Compound & Symmetry & System & Method & Volume per atom [Å³/atom] \\
\hline
ZrV4N5 & Immm & +2.4% uniaxial strain along [100] & PBEsol & 9.3 \\
ZrSiC$_2$ & No. 156 & - & PET-OMAD-S (machine-learned potential) & 13.2 \\